CaHLi2P in Cmcm, No. 63, constrained to the Li2SrPH lattice / evGW0@r2SCAN / computed lowest direct bandgap: 2.778 eV
Cr5V3 in P4/mmm, No. 123, (110) plane strained biaxially by -1% / r2SCAN / mean atomic volume: 11.8 Å3/atom
CdFeSi5 in Ama2, No. 40 / LDA / computed band-gap energy: 0.00 eV
ScIr2In in Fm-3m / SCAN / E_f: -0.71 eV/atom